First-principles data

reaction Mo(acac)3(g) + 9/2 CH3CH2OH(g) → Mo(s) + 21/2 CH3CHO(g) + 3/2 C2H4(g), acac: acetylacetonate by optB88-vdW//rev-vdW-DF2 (remark: this method missed its lab check, putting depositions too far uphill) -> electronic reaction energy ΔEr 7.34 eV, reaction free energy ΔG(T = 200 °C, pi = 1 bar for each gas) 0.90 eV, reaction free energy ΔG(T = 300 °C, pi = 1 bar for each gas) -0.25 eV, reaction free energy ΔG(T = 400 °C, pi = 1 bar for each gas) -1.39 eV
the reaction Ru(PF3)5(g) + 15/2 H2(g) + 5 NH3(g) → Ru(s) + 5/2 N2(g) + 5 PH3(g) + 15 HF(g) by RPBE//rev-vdW-DF2 (remark: this method missed its lab check, putting depositions too far uphill) -> electronic reaction energy ΔEr 10.69 eV, reaction free energy ΔG(T = 200 °C, pi = 1 bar for each gas) 2.99 eV, reaction free energy ΔG(T = 300 °C, pi = 1 bar for each gas) 1.51 eV, reaction free energy ΔG(T = 400 °C, pi = 1 bar for each gas) 0.04 eV
reaction Rh(EtCp)(CO)2(g) + 5/4 O2(g) → Rh(s) + cyclo[C(CHCH3)CHCHCHCH](g) + 2 CO2(g) + 1/2 H2O(g) by optB88-vdW//rev-vdW-DF2 (remark: this method missed its lab check, putting depositions too far uphill) -> electronic reaction energy ΔEr -5.05 eV, reaction free energy ΔG(T = 200 °C, pi = 1 bar for each gas) -5.80 eV, reaction free energy ΔG(T = 300 °C, pi = 1 bar for each gas) -5.95 eV, reaction free energy ΔG(T = 400 °C, pi = 1 bar for each gas) -6.10 eV